DFT results

At the DD-r2SCAN level, interstitial Ir in wurtzite GaN (space group P63mc) (net spin 0 μB at charge +1 and 1 μB at charge 0) (remark: a lower electronic state was found; from an extrapolated curve; such barriers missed their lab check, and real ones can be far lower) shows a ΔE_b for hole capture, q = 0 (classical, from potential energy curves along the configuration coordinate) of 0.75 eV. According to HSE06 hybrid DFT, a Pt_{i} center in 4H-SiC (μ_tot(q = +1) = 1 μB, μ_tot(q = 0) = 0 μB) (remark: such barriers missed their lab check, and real ones can be far lower) has a classical electron trapping barrier from configuration-coordinate potential energy curves, defect charge +1 before capture of 0.93 eV, a non-radiative electron-capture barrier by Marcus theory, starting from charge state +1 of 1.10 eV, a ΔE_b for hole capture, q = 0 (classical, from potential energy curves along the configuration coordinate) of 0.56 eV and a Marcus activation energy for hole capture by the defect in charge state 0 of 0.12 eV. At the HISS level, a Mg_{Hf} center in m-HfO2 (μ_tot(q = -1) = 1 μB, μ_tot(q = -2) = 0 μB) (remark: one charge is never the lowest (negative U); the carrier changes its orbital on the way; the host also self-traps holes; from an extrapolated curve; such barriers missed their lab check, and real ones can be far lower) shows a ΔE_b for hole capture, q = -2 (classical, from potential energy curves along the configuration coordinate) of 0.00 eV. At the HISS level, Te on O's site in monoclinic ZrO2 (space group P21/c) (on the O site with 4 Zr neighbours at a mean 2.21 Å, net spin 1 μB at charge +5 and 0 μB at charge +4, in a metastable form at charge +5) (remark: it has rearranged away from the named sites; one charge is never the lowest (negative U); an unsure charge correction; the host also self-traps holes; such barriers missed their lab check, and real ones can be far lower) shows a ΔE_b for hole capture, q = +4 (classical, from potential energy curves along the configuration coordinate) of 0.03 eV and a Marcus activation energy for hole capture by the defect in charge state +4 of 0.01 eV. At the HSE06 hybrid DFT level, an Ir_{i} center in β-Si3N4 (total magnetic moment 1 μB for q = -2 and 0 μB for q = -3, metastable configuration at q = -3) (remark: one charge is never the lowest (negative U); such barriers missed their lab check, and real ones can be far lower) shows a classical electron trapping barrier from configuration-coordinate potential energy curves, defect charge -2 before capture of 0.10 eV and a non-radiative electron-capture barrier by Marcus theory, starting from charge state -2 of 0.13 eV. According to DD-r2SCAN, a Ga_{Si} center in α-quartz SiO2 (μ_tot(q = 0) = 1 μB, μ_tot(q = -1) = 0 μB) (remark: from an extrapolated curve; such barriers missed their lab check, and real ones can be far lower) has a ΔE_b for hole capture, q = -1 (classical, from potential energy curves along the configuration coordinate) of 0.53 eV. According to r2SCAN meta-GGA, the Al_{Si}-Va_{Si} complex in diamond cubic Si (μ_tot(q = -1) = 2 μB, μ_tot(q = -2) = 1 μB) (remark: the spin is unsure; it has rearranged away from the named sites; such barriers missed their lab check, and real ones can be far lower) has a classical electron trapping barrier from configuration-coordinate potential energy curves, defect charge -1 before capture of 0.03 eV and a non-radiative electron-capture barrier by Marcus theory, starting from charge state -1 of 0.02 eV. At the r2SCAN meta-GGA level, the Va_{O}-H_{i} complex in beta-Ga2O3 (O sublattice position coordinated by 3 Ga atoms, mean separation 1.91 Å, total spin magnetization 1 μB (charge state +2), 0 μB (charge state +1), metastable state of the +1 defect) (remark: one charge is never the lowest (negative U); the pair isn't bound at some charges; such barriers missed their lab check, and real ones can be far lower) shows a classical electron trapping barrier from configuration-coordinate potential energy curves, defect charge +2 before capture of 0.11 eV and a non-radiative electron-capture barrier by Marcus theory, starting from charge state +2 of 0.07 eV.